DFT results

r2SCAN+rVV10//rev-vdW-DF2 run on reaction Co(CH3CH(CH2)NC(CH3)NCH(CH3)CH3)(iPr-amd)* → Co(iPr-amd)* + CH3CH(CH2)NC(CH3)NCH(CH3)CH3* on Co(0001), iPr-amd: N,N'-diisopropylacetamidinate (remark: this method puts whole depositions too far uphill; its magnetic state may differ from rev-vdW-DF2's) finished: energy of reaction with all species adsorbed separately = -0.30 eV
r2SCAN+rVV10 run on amorphous SiO2 with 4.1 OH/nm², reaction [C2H3O2]* + MoOF4 → F* + [C2H3O2]MoOF3 at a full inhibitor layer of acetic acid (bound by AcOH + OH* → C2H3O2* + H2O; 3.4 per nm²), A = 1.45 nm² per cell (remark: not checked against measurements; one patch of a glass that a learned potential made; the slab has a lower form) finished: reaction energy to the adsorbed products, relative to the separated reactants = -1.26 eV, E(separated products) − E(separated reactants) = -0.29 eV
rev-vdW-DF2 run on reaction Mo(N(CH3)2)3N* + H* → Mo(N(CH3)2)2N* + HN(CH3)2* on Mo/N-terminated β-Mo2N(001) (remark: this method puts whole depositions too far uphill) finished: energy of reaction with all species adsorbed separately = -0.14 eV
rev-vdW-DF2//r2SCAN+rVV10 run on Si(100)-2×1:H, with a single H on every dimer atom, reaction Mo(NMe2)4 → Mo(NMe2)3* + NMe2* (opening one of the surface's Si-Si bonds; Mo(NMe2)4 = tetrakis(dimethylamido)molybdenum), A = 1.18 nm² per cell (remark: not checked against measurements) finished: reaction energy to the adsorbed products, relative to the separated reactants = -0.44 eV
HSE06-D3(BJ)//r2SCAN+rVV10 run on amorphous Si3N4 with surface densities of 4.3 NH2 and 4.3 NH per nm², reaction [C2F3O2]* + Ru(tmm)(CO)3 → [C2F3O2]Ru(tmm)(CO)2* + CO (Ru(tmm)(CO)3 = tricarbonyl(trimethylenemethane)ruthenium) at a full inhibitor layer of CF3COOH (bound by CF3COOH + NH2* → C2O2F3* + NH3; 3.4 per nm²), less one molecule per cell,, A = 1.16 nm² per cell (remark: not checked against measurements; its edge-sharing tetrahedra may be unusually reactive; one patch of a glass that a learned potential made; the slab has a lower form) finished: reaction energy to the adsorbed products, relative to the separated reactants = 1.02 eV
optB88-vdW//rev-vdW-DF2 run on splitting of a C6 chain into 2 CCC units (all species adsorbed) on the silicon-terminated (111) face of CoSi2, chain-C6: a chain of bare carbon atoms (remark: not checked against measurements; the surface itself rearranges) finished: energy of reaction with all species adsorbed separately = 1.23 eV
rev-vdW-DF2 run on dissociation of adsorbed MoOBr4 into MoBr4* and O* on Si-terminated Mo3Si(110) (remark: this method puts whole depositions too far uphill) finished: energy of reaction with all species adsorbed separately = -0.25 eV
r2SCAN+rVV10//rev-vdW-DF2 run on the reaction Ir(cyclo[CCH2CH2CHCHCH2CH2CH])(EtCp)* → Ir(EtCp)* + cyclo[CCH2CH2CHCHCH2CH2CH]* on Ir(111) (remark: this method puts whole depositions too far uphill) finished: energy of reaction with all species adsorbed separately = 0.00 eV
RPBE//rev-vdW-DF2 run on RuO(C6H6)* → Ru(C6H6)* + O* on Ru(10-15) (remark: this method puts whole depositions too far uphill; a bond is so stretched that an adsorbate may be little more than its pieces) finished: energy of reaction with all species adsorbed separately = -0.73 eV
rev-vdW-DF2 run on reaction 2 NH2* → NH3* + NH* on N-terminated ε-TaN(10-11) (remark: not checked against measurements) finished: energy of reaction with all species adsorbed separately = 0.59 eV
RPBE//r2SCAN+rVV10 run on clean (110) facet of W, reaction Ru(acac)2(CO)2 → Ru(acac)(CO)2* + acac* (Ru(acac)2(CO)2 = bis(acetylacetonato)dicarbonylruthenium), A = 1.48 nm² per cell (remark: not checked against measurements) finished: reaction energy to the adsorbed products, relative to the separated reactants = -1.43 eV
optB88-vdW//rev-vdW-DF2 run on step in which adsorbed CH2C(O)CCHCHC and adsorbed O react to give adsorbed CHC(O)CCHCHC and adsorbed OH on Rh(211) (remark: not checked against measurements) finished: energy of reaction with all species adsorbed separately = -0.01 eV
RPBE//rev-vdW-DF2 run on dissociation of adsorbed CN into C* and N* on Cu(111) (remark: not checked against measurements) finished: energy of reaction with all species adsorbed separately = 3.64 eV
RPBE//r2SCAN+rVV10 run on unpassivated Al(111) surface, reaction Cl* + SiMe3* → SiMe3Cl (ligand's removal by a reducing agent's fragment; following SiMe3Cl → SiMe3* + Cl*; the grafted Si is bonded to one Al of the surface), A = 1.10 nm² per surface cell (remark: not checked against measurements) finished: E_rxn to fully separated products = -0.28 eV, energy of reaction to the adsorbed products (desorption not included) = -0.14 eV, ΔE_des of the gaseous product = -0.14 eV
r2SCAN+rVV10//rev-vdW-DF2 run on dissociation of adsorbed CHNH2 into CHNH* and H* on Si-terminated NiSi2(111) (remark: not checked against measurements) finished: energy of reaction with all species adsorbed separately = -0.11 eV
optB88-vdW//r2SCAN+rVV10 run on Cu2O(100) slab with 5.6 bridge-bonded OH per nm² (native Cu oxide model), reaction HfCl4 → HfCl3* + Cl* at a full inhibitor layer of ethanol (bound by EtOH + OH* → C2H5O* + H2O; 5.6 per nm²), less one molecule per cell,, A = 1.43 nm² per cell (remark: not checked against measurements; a product has no bond to the surface, and might desorb) finished: reaction energy to the adsorbed products, relative to the separated reactants = -1.63 eV